Computed values

HSE06 gives KGeH₃ (potassium germyl) (P2₁/m) a mean K–neighbor distance (9 nearest neighbors) of 2.924 angstrom.
HSE06 predicts that K₃RbGe₂I₈ (Amm2) has a mean K–neighbor distance (9 nearest neighbors) of 3.955 angstrom.